First-principles data

Task: estimate the PBE0-D3(BJ)/SMD//B3LYP-D4 with no outer waters result for the aqueous conversion of [Cu(C6H8N3O2)(H2O)4]⁺ (octahedral, doublet, ligand bound by 1 amine N and 1 ring N, protonated at ring N) to [Cu(C6H8N3O2)(H2O)2]⁺ (square pyramidal, doublet, ligand bound by 1 amine N, 1 carboxyl O and 1 ring N, protonated at ring N) (balanced by liquid water; ligand, in any protonation state: L-histidinate) (remark: not checked against measurements).
Answer: standard Gibbs energy change at 25 °C -9.5 kJ/mol

Q: What does LAK ΔSCF on r2SCAN geometries give for a Zn atom (neighbours O at 1.88, 1.96 and 2.02 Å; H at 1.68 Å; nearest metal Zn at 2.72 Å; 1.68 Å from the defect) at an O vacancy holding two H (charge +2; as one H on metal and a hydroxyl; the missing O was bonded to 1 In and 3 Zn; nearest metals Zn at 1.7 Å, In at 1.9 Å, Zn at 2.2 Å, Zn at 2.7 Å and In at 3.3 Å) in non-crystalline In-Zn oxide of metal composition In:Zn = 1:2 (remark: not checked against measurements; a learned potential made the glass; without the cell's charged background, about 0.2 eV higher per unit of positive charge)?
A: The core-level Zn 2p binding-energy shift (relative to its element's mean in the defect-free film) is 0.64 eV.

Task: estimate the r2SCAN ΔSCF on r2SCAN+rVV10 geometries result for a surface Hf atom (bonded to 6 O, and to N of the adsorbate; 0.9 Å below the adsorbate-free surface's top heavy atom) beside the adsorbed product of the step O-H* + Ta(NtBu)(NEt2)3 → O-Ta(NtBu)(NEt2)2* + HNEt2 on HfO2(001) (monoclinic, hydroxylated, bridging OH at 7.6 nm⁻²) (coverage 0.95 per nm²) (remark: its lab check passed, but had no case like this; the product may have lower forms; less sure for a transition metal in a compound).
Answer: core-level Hf 4f7/2 binding-energy shift (relative to the substrate's own line) -0.07 eV, initial-state part of the Hf 4f7/2 shift (relative to the substrate's own line) -0.06 eV and final-state (screening) part of the Hf 4f7/2 shift (relative to the substrate's own line) -0.01 eV

Q: What does r2SCAN ΔSCF on r2SCAN+rVV10 geometries give for a surface O atom (bonded to H and Ta, and to Hf of the adsorbate; level with the adsorbate-free surface's top heavy atom) beside the adsorbed product of the step O-H* + O-Hf(NMe2)3* → (O)2Hf(NMe2)2* + HNMe2 (earlier: Hf(NMe2)4 binds at O-H and loses NMe2 as HNMe2) on a-Ta2O5 (4.7 OH/nm²) (coverage 0.79 per nm²) (remark: its lab check passed, but had no case like this; one small patch, and a learned potential made the glass; the surface is metastable, as it has a lower form; the product may have lower forms)?
A: The core-level O 1s binding energy (from the vacuum level of the adsorbate-free surface, calibrated to one measured line) is 537.29 eV, the core-level O 1s binding-energy shift (relative to the substrate's own line) is 2.06 eV, the initial-state part of the O 1s shift (relative to the substrate's own line) is 0.82 eV and the final-state (screening) part of the O 1s shift (relative to the substrate's own line) is 1.24 eV.

Task: estimate the collision-limit rate theory on PBE0-D3(BJ)//ωB97X-D3(BJ) result for the formation of PtH(GeH3)(CH3)2(CO) from Pt(CH3)2(CO) and GeH4 by gas-phase oxidative addition (remark: the same calculation in ωB97M-V missed its lab check on rates; no saddle was found, and the real rate may be far lower; a species has a lower, rearranged form; may be far slower at low pressure; the bond is only partly broken in the product).
Answer: log10 of an upper bound on the rate constant in cm³ molecule⁻¹ s⁻¹ (100 °C, high-pressure limit) -9.5, log10 of an upper bound on the rate constant in cm³ molecule⁻¹ s⁻¹ (200 °C, high-pressure limit) -9.5, log10 of an upper bound on the rate constant in cm³ molecule⁻¹ s⁻¹ (300 °C, high-pressure limit) -9.4 and log10 of an upper bound on the rate constant in cm³ molecule⁻¹ s⁻¹ (400 °C, high-pressure limit) -9.4

Q: What does r2SCAN with semicore states give for an O atom (bonded to 4 In at 2.14 to 2.37 Å) in non-crystalline In-Ga oxide of metal composition In:Ga = 3:1 (defect-free, quenched sample 6) (remark: such values missed their lab check; a learned potential made the glass)?
A: The quadrupole coupling C_Q of ¹⁷O is 2.16 MHz.

Q: What does PBEsol on HSE06 geometries give for Cl on C's site next to Sc on Si's site in 4H-SiC (P63mc) (4H polytype, charge +1, spin 1/2, on the quasi-cubic site of C and the quasi-cubic site of Si, about Cs symmetry, nucleus: Si with 4 C at 1.88 to 1.90 Å, 3.31 Å from the atom with the most spin) (remark: the isotropic part lacks core polarization)?
A: The isotropic ²⁹Si hyperfine coupling a is -91.3 MHz and the axial ²⁹Si hyperfine coupling b (A∥ = a + 2b) is -1.60 MHz.

Task: estimate the r2SCAN+rVV10//rev-vdW-DF2 result for CH4 adsorbed on Si-terminated IrSi(011) (axes b < a < c) precovered with 8.9 CH3 per nm² (1.57 nm² cell) (remark: the same calculation in rev-vdW-DF2 missed its lab check on clean surfaces; the layer rearranges into a lower form than its reference).
Answer: adsorption energy (negative if bound) -0.14 eV and change in adsorption energy from the clean surface (positive if weaker) 0.05 eV

Task: estimate the HSE06-D3(BJ)//r2SCAN+rVV10 result for the reaction O-AlMeCl* + H2O → O-AlMe(OH)* + HCl (co-reactant's ligand exchange; following O-H* + AlMe2Cl → O-AlMeCl* + CH4; the grafted Al is bonded to one O and one OH of the surface) on (101) face of α-cristobalite (SiO2) bearing 4.9 single silanols (≡Si–OH) per square nanometre (1.63 nm² cell) (remark: r2SCAN+rVV10 missed its lab check on barriers; a higher saddle may lie on the way).
Answer: activation barrier (from the adsorbed state) 1.37 eV, transition-state energy (relative to the separated reactants) 0.26 eV and reverse barrier (from an intermediate) 0.38 eV

Q: What does RPBE//rev-vdW-DF2 give for AlH3(N(CH3)3) adsorbed on Al/Cu-terminated θ-CuAl2(101) (remark: the same calculation in rev-vdW-DF2 missed its lab check; a bond is so stretched that an adsorbate may be little more than its pieces)?
A: The adsorption energy (negative if bound) is -0.29 eV and the formation energy (against Al(s), CH4(g), NH3(g) and H2(g)) is 3.08 eV.

Task: estimate the DLPNO-CCSD(T)/CBS//B3LYP-D4 plus ωB97M-V/SMD solvation result for the aqueous-phase reaction between H2O and Al(NH2)2(NH3)(NHAl(NH2)2(NH3)) producing Al(OH)(NH2)2(NH3) and Al(NH2)3(NH3) (undissociated molecules at 1 mol/L in pure water, no explicit solvent) (remark: checked against only a few measurements).
Answer: Gibbs energy of reaction at 25 °C -53.3 kJ/mol

Q: What does r2SCAN ΔSCF on r2SCAN+rVV10 geometries give for a C atom (bonded to O and Mo; one of 2 alike) of intact adsorbed Mo(CO)6 on bare Ta(110) slab (coverage 0.81 per nm²) (remark: not checked against measurements)?
A: The core-level C 1s binding-energy shift (relative to C bonded to O and Mo in gaseous hexacarbonylmolybdenum, after adding the adsorbate-free surface's work function) is -2.72 eV, the initial-state part of the C 1s shift (relative to C bonded to O and Mo in gaseous hexacarbonylmolybdenum, after adding the adsorbate-free surface's work function) is -0.20 eV and the final-state (screening) part of the C 1s shift (relative to C bonded to O and Mo in gaseous hexacarbonylmolybdenum, after adding the adsorbate-free surface's work function) is -2.52 eV.

Q: What does PBEsol on HSE06 geometries give for antisite gallium on the arsenic sublattice adjacent to a sulfur dopant on an arsenic site in GaAs (charge +1, spin 1, about Cs symmetry, nucleus: S with 4 Ga at 2.44 to 2.50 Å, part of the defect, 4.03 Å from the atom with the most spin) (remark: the ground state is unsure; the isotropic part lacks core polarization)?
A: The isotropic ³³S hyperfine coupling a is -0.43 MHz and the axial ³³S hyperfine coupling b (A∥ = a + 2b) is 0.29 MHz.

Task: estimate the HSE06 result for a titanium interstitial defect in quartz-type GeO2 (in the lowest form on its migration path) (remark: a rival form or path lies close; not checked against measurements).
Answer: lowest principal value of the elastic dipole (positive if it expands the crystal) (charge +4, Fermi level at the valence band top) -11.3 eV, middle principal value of the elastic dipole (positive if it expands the crystal) (charge +4, Fermi level at the valence band top) -7.6 eV and highest principal value of the elastic dipole (positive if it expands the crystal) (charge +4, Fermi level at the valence band top) -1.9 eV

Q: What does RPBE//rev-vdW-DF2 give for CH3(ads) on (Al,Ir)-terminated IrAl(110) with CH2CHCH2(ads) already present at 2.9 nm⁻² (1.02 nm² cell) (remark: the same calculation in rev-vdW-DF2 missed its lab check on clean surfaces)?
A: The adsorption energy (negative if bound) is -1.49 eV and the change in adsorption energy from the clean surface (positive if weaker) is 0.08 eV.

Task: estimate the r2SCAN result for an iron dopant on a gallium site adjacent to a gallium vacancy in GaN (net spin 5 μB at charge -1 and 6 μB at charge -2) (remark: may be a broken-symmetry spin state; the spin is unsure; a lower electronic state was found; such energies were too low in their lab check).
Answer: vertical emission energy if radiative (electron capture at charge -1) 0.41 eV, vertical photoionization energy (electron release from charge -2) 1.20 eV, vertical emission energy if radiative (hole capture at charge -2) 1.16 eV and vertical photoionization energy (hole release from charge -1) 1.96 eV

Q: What does r2SCAN give for an O atom (neighbours Ga at 1.83 Å (which has 3 O), In at 2.16 Å (5 O), In at 2.20 Å (6 O); 4.43 Å from the defect) at an O vacancy holding one H (charge 0; as H on metal; the missing O was bonded to 3 In; nearest metals In at 1.9 Å, In at 2.3 Å, In at 2.8 Å, In at 3.1 Å and Ga at 3.1 Å) in In-Ga-Zn oxide (amorphous, 4:1:1 metal atomic ratio) (remark: a learned potential made the glass; the structure isn't a minimum in HSE06; this form is never the stable one in HSE06)?
A: The net s spin on the atom (in its PAW sphere) is 0.005 electrons and the net p spin on the atom (in its PAW sphere) is 0.076 electrons.

Q: What does PBEsol give for an ordered alloy formed by replacing 1 out of every 16 Ru atoms with S in Ru (P63/mmc, No. 194) (neutral Ru15S cell of symmetry Pm, in tension along [0001], other stresses relaxed) (remark: the cell distorts with no load, and only one orientation of that was followed)?
A: The true tensile stress (at 9.7% tensile strain) is 31.0 GPa, the true tensile stress (at 10% tensile strain) is 28.1 GPa, the true tensile stress (at 10.3% tensile strain) is 27.9 GPa, the true tensile stress (at 10.6% tensile strain) is 28.0 GPa, the true tensile stress (at 11.2% tensile strain) is 27.8 GPa and the true tensile stress (at 12.5% tensile strain) is 27.8 GPa.

Task: estimate the RPBE result for interfacial diffusion of Ag at the Cu(111)/α-quartz SiO2(0001) coincidence interface with O termination (matched at 4:1 surface cells, rotated by 0°, SiO2 strained by 2.8% and 2.8%) (remark: the same calculation in r2SCAN missed its lab check; an idealized interface).
Answer: energy of the substitutional Ag above the most stable state of Ag there 0.00 eV, energy of the pair of substitutional Ag and a vacancy on Cu sites above the most stable state of Ag there 0.12 eV and energy of the Ag interstitial or interstitialcy above the most stable state of Ag there 0.60 eV

Task: estimate the DD-PBE0 on HSE06 geometries result for a nickel dopant on a hafnium site in zircon-type HfSiO4 (charge -1, spin 3/2, about Cs symmetry, nucleus: O with 1 Si at 1.62 Å, 1 Hf at 2.10 Å and 1 Ni at 2.13 Å, 2.13 Å from the atom with the most spin, mean of 2 alike).
Answer: isotropic ¹⁷O hyperfine coupling a -18.4 MHz, axial ¹⁷O hyperfine coupling b (A∥ = a + 2b) -9.85 MHz, quadrupole coupling eQVzz/h of ¹⁷O 4.24 MHz and net spin on the atom (in its Voronoi cell) 0.160 electrons

Q: What does r2SCAN give for an O atom (bonded to 3 Ga; 2.48 Å from the defect) at interstitial H (charge -1; as H on metal; nearest metals Ga at 1.5 Å, Ga at 2.5 Å, Ga at 2.8 Å, Ga at 3.0 Å and Ga at 3.2 Å) in Ga2O3 (amorphous) (remark: such values missed their lab check; a learned potential made the glass; usually not the lowest form at this charge; includes a lasting rearrangement of the glass)?
A: The quadrupole coupling C_Q of ¹⁷O is 5.93 MHz and the field-gradient asymmetry η is 0.32.

Q: What does ωB97M-V/C-PCM//B3LYP-D4 give for the wet-chemical oxidation of the Si-H bond in a SiH(SiH3)2-H cluster representing silicon by aqueous HO2⁻ (2 further explicit waters, etchant at 1 mol/L, multistep oxidation) (remark: this method missed its lab check; probably too high, as this functional overestimates saddles with a long O-O bond)?
A: The Gibbs energy barrier at 25 °C (largest rise from the reactants or any minimum reached first) is 77.4 kJ/mol and the log10 of the Eyring rate per bond in s⁻¹ (25 °C, 1 mol/L of etchant) is -0.8.

Q: What does B3LYP-D4/C-PCM with no outer waters give for aqueous [VF2(OH)(H2O)3] (octahedral, triplet)?
A: The O-H bond length of the most positive H is 0.972 Å, the zero-point energy is 236.9 kJ/mol and the coordination number of V is 6.

Task: estimate the LAK on r2SCAN geometries result for an In atom (bonded to 5 O; 3.75 Å from the defect) at an O vacancy with one H 4.2 Å away (charge -1; as H on metal; the missing O was bonded to 4 Zn; the metals nearest to the vacant site are Zn at 1.5 Å, Zn at 1.7 Å, In at 2.1 Å, Zn at 2.7 Å and Zn at 3.3 Å) in amorphous In-Ga-Zn oxide (In:Ga:Zn = 1:1:4) (remark: such values missed their lab check, which had only other elements; a learned potential made the glass; it may ionize in a larger cell; metals trap two of the electrons, and in HSE06 such forms are almost never as stable as charge +1).
Answer: quadrupole coupling C_Q of ¹¹⁵In 199 MHz

Q: What does HSE06 on r2SCAN geometries give for a Zn atom (bonded to 4 O; 3.48 Å from the defect) at interstitial H (charge -1; as H on metal; nearest metals Zn at 1.6 Å, In at 1.9 Å, Ga at 3.4 Å, Zn at 3.5 Å and Zn at 3.5 Å) in amorphous In-Ga-Zn oxide (In:Ga:Zn = 2:1:2) (remark: such values missed their lab check; a learned potential made the glass; usually not the lowest form at this charge)?
A: The quadrupole coupling C_Q of ⁶⁷Zn is 19.0 MHz.

Q: What does rev-vdW-DF2 give for an ordered monolayer of the phosphonic acid C10H6F17O3P (R-PO(OH)2 → RPO3H* + H*, R = 1H,1H,2H,2H-perfluorodecyl, H* on a surface anion) on bare tetragonal SrTiO3(001), TiO2-ended (1.65 molecules per nm², 1 per cell) (remark: this kind of calculation missed its lab check)?
A: The monolayer thickness (from the uncoated surface's top atom to the molecules', not counting H) is 8.8 Å.

Task: estimate the r2SCAN ΔSCF on r2SCAN+rVV10 geometries result for a C atom (bonded to 3 H and C) of intact adsorbed BuNH2 on ZrO2(-111) (monoclinic, hydroxylated, bridging OH at 4.5 nm⁻²) (coverage 0.75 per nm²) (remark: its lab check passed, but had no case like this; a bond of the surface opens).
Answer: core-level C 1s binding energy (from the vacuum level of the adsorbate-free surface, calibrated to one measured line) 289.47 eV

Task: estimate the binary-encounter-Bethe (BEB) theory on G0W0 levels//ωB97X-D3(BJ) result for gaseous Be(OH)2 (name: dihydroxoberyllium) (remark: not checked against measurements).
Answer: electron-impact ionization rate coefficient (Maxwellian electrons, kT = 2 eV) 6.4e-17 m³/s, electron-impact ionization rate coefficient (Maxwellian electrons, kT = 3 eV) 7e-16 m³/s, electron-impact ionization rate coefficient (Maxwellian electrons, kT = 5 eV) 5.6e-15 m³/s and electron-impact ionization rate coefficient (Maxwellian electrons, kT = 10 eV) 3.3e-14 m³/s

Q: What does r2SCAN on r2SCAN+rVV10 geometries give for an F atom (bonded to 2 In of the surface) of reacted HF (split into F (on In) and H (on O)) on uncovered (111) face of In2O3 in its bixbyite form (coverage 0.56 per nm²) (remark: other products may be lower)?
A: The Bader charge of F (ground state) is -0.79 e, the Bader charge of F (with the core hole, counting its charge) is -0.03 e and the adsorbate's gain of Bader electrons with the core hole (which overstates the charge transfer) is 0.24.

Task: estimate the r2SCAN+rVV10//rev-vdW-DF2 result for the reaction Ru(tmm)(CO)2* → Ru(tmm)(CO)* + CO* on Al/Ru-terminated RuAl(110) (tmm: trimethylenemethane) (remark: this method puts whole depositions too far uphill; the slab's lower magnetic state isn't used).
Answer: reaction energy (each species adsorbed separately) -0.11 eV

Q: What does r2SCAN give for antisite boron on the nitrogen sublattice adjacent to antisite nitrogen on the boron sublattice in h-BN (at the measured lattice, charge 0) (remark: such values missed their lab check, which had only other elements)?
A: The initial-state B 1s binding-energy shift from the perfect crystal (one atom 3.3 Å from the defect's centre) is -0.50 eV, the initial-state B 1s binding-energy shift from the perfect crystal (one atom 3.4 Å from the defect's centre) is -0.01 eV and the initial-state B 1s binding-energy shift from the perfect crystal (one atom 3.5 Å from the defect's centre) is 0.33 eV.

Task: estimate the LAK on r2SCAN geometries result for a Ga atom (bonded to 4 O; 2.75 Å from the defect) at interstitial H (charge -1; as a hydroxyl; nearest metals In at 2.4 Å, Ga at 2.4 Å, Ga at 2.5 Å, Ga at 2.8 Å and Ga at 3.1 Å) in non-crystalline In-Ga oxide of metal composition In:Ga = 1:1 (remark: such values missed their lab check; a learned potential made the glass; it may ionize in a larger cell; metals trap two of the electrons, and in HSE06 such forms are almost never as stable as charge +1).
Answer: quadrupole coupling C_Q of ⁷¹Ga 23.4 MHz